DFT results

r2SCAN predicts that the (11-24) surface of TaReP2 (space group P-6m2) has a work function of 4.46 eV.

r2SCAN+rVV10 gives the (3 1 1) surface plane of Sc-Ga-Al compound Sc2GaAl (space group Fm-3m, No. 225) a work function of 3.39 eV.